Calculated properties

1. cuprite Cu2O, Ba substitutional on Cu: DD-RSH-CAM Ba–O nearest-neighbour bond length for charge +1 2.44 Å, off-center displacement of Ba (charge state +1) 0.75 Å
2. α-quartz SiO2 in P3221, #154, Ba substitutional on Si: DFT (r2SCAN) (remark: this charge state isn't settled) Ba–O nearest-neighbour bond length for charge +2 2.54 Å, off-center displacement of Ba (charge state +2) 1.55 Å, Ba–O nearest-neighbour bond length for charge +1 2.40 Å, off-center displacement of Ba (charge state +1) 1.46 Å, Ba–O nearest-neighbour bond length for charge -1 2.39 Å, off-center displacement of Ba (charge state -1) 1.22 Å